1. bare (110)-oriented molybdenum surface, surface Mo atom (bonded to 10 Mo, and to Si of the adsorbate; level with the adsorbate-free surface's top heavy atom; one of 4 alike) beside reacted SiBr4 (split into BrSi (on Mo) and 3 × Br (on Mo)), coverage 0.89 × 10¹⁴ cm⁻²: r²SCAN+rVV10 (remark: other products may be lower) minimum bond distance r_min(Mo–Mo) 2.64 Å, longest Mo–Mo bond length 3.29 Å, Mo–Si(ads) bond length 2.44 Å